Calculated properties

Within HSE06, the C_O–F_O pair in bixbyite indium oxide (remark: the host may rearrange around C_O–F_O(+5); C_O–F_O(+5) may not be converged; C_O(+6) may not be converged) is found to have a pairing energy (positive means attraction) for E_F = E_v + E_g/2 of -1.23 eV. A H_i center in MgNH (magnesium imide) (space group No. 175) was studied in HSE06, where its (+/-) CTL above the VBM equals 2.92 eV and its (+/-) CTL below the CBM equals 0.59 eV. the NdTlTe2(10-110) surface (space group No. 166) (Te-terminated, with TlNd beneath) was studied in r²SCAN+rVV10 (remark: 4f levels left out), where its direction-averaged surface stress (tensile positive) equals 0.2 N/m. Within r2SCAN, a V_S× center in tolovkite (IrSbS) (S-rich) is found to have a defect formation enthalpy ΔH_f of 3.67 eV.